## Zr4AuAlN2 (P-6m2)
r2SCAN results
density of electronic states at εF: 0.41 per eV per atom

## Sc2ZrGa3 (Cmmm)
r2SCAN results
density of electronic states at εF: 0.61 per eV per atom